Tb3Al2 [P42/mnm] / r2SCAN / modulus of elasticity in shear: 38.0 GPa / Young's modulus of elasticity: 94.5 GPa / Poisson's ratio: 0.24 / crystallographic density D_x: 6.77 g/cm3 / bulk modulus of elasticity: 61.2 GPa / elastic anisotropy index Aᵁ: 0.12; vs experiment: Tb3Al2 (phase not stated): density = 6.833 g/cm³ (X-ray density)
Y2Ag2Ga3 [Cmcm] / r2SCAN / atomic volume: 20.5 Å^3/atom
C11H14Cl3NO6 [P21] / r²SCAN+rVV10 / C 2p electron count per atom (filled states): 2.5 / normalized first moment of the occupied C 2p projected density of states about the VBM: -5.15 eV / H 1s electron count per atom (filled states): 0.7 / normalized first moment of the occupied H 1s projected density of states about the VBM: -4.80 eV / O 2p electron count per atom (filled states): 4.5 / normalized first moment of the occupied O 2p projected density of states about the VBM: -3.49 eV
CdCsPuTe3 [Cmcm] / r²SCAN+rVV10 / effective mass of electrons along the crystallographic c axis: 2.0 m_0 / electron m* (∥ a): 6.7 m_0
AgO5SbSi [Pnna] / HSE06 / calculated E_g^dir: 3.61 eV / calculated band-gap energy (incl. SOC): 3.55 eV / calculated minimum vertical band gap in the presence of SOC: 3.56 eV
Cu2PS4 [I-42m] / r2SCAN / unscreened plasma energy of the conduction electrons: 1.99 eV / smallest principal Drude plasma energy ħω_p: 1.76 eV / lowest plasmon excitation energy: 1.18 eV / photon-energy span of the clear window above the plasmon: 0.00 eV / total solar absorptance of an opaque surface: 78 % / visible light transmittance of a 10 nm film: 88 %
Ir2Mn [Pnma] / r2SCAN / density of states at the Fermi energy including spin-orbit interaction: 0.72 per eV per atom / spin-orbit-corrected cohesive energy E_coh: 5.59 eV/atom
Pb5S2Br6 [C2/m] / r²SCAN+rVV10 shifted to the HSE06 gap / calculated energy difference ΔE (absorption onset minus band gap): 0.40 eV / direct optical absorption onset E_onset at 10 μm⁻¹: 3.65 eV / linear absorption coefficient (direct transitions, 589 nm): 0.00 per μm / ideal PCE at 0.5 μm absorber thickness (direct transitions only): 6.4 %